First-principles data

Within MACE-MPA-0 (machine-learned potential), Sc6ZrTi [Pmm2] is found to have a formation energy per atom of 0.03 eV/atom.
Within r²SCAN, Sr2Ni2SnSi3 [Cm] (+0.75% uniaxial strain along [100]) is found to have a cell parameter a of 8.897 Å, a b lattice parameter of 8.330 Å, a unit-cell parameter c of 8.841 Å, a crystallographic density Dx of 5.190 g/cm3, an avg. NN distance rNN of 2.571 Å and a shortest Sr nearest-neighbour distance of 3.143 Å.
Within PBEsol, PuGe2 [C2/c] (+2.25% strain applied along the [001] axis) is found to have a unit-cell parameter c of 8.508 Å.
Within r²SCAN+rVV10, a two-dimensional crystal of NbMoS4 is found to have an electronic density of states near the Fermi level (within about 0.2 eV) of 0.439 states/eV per atom.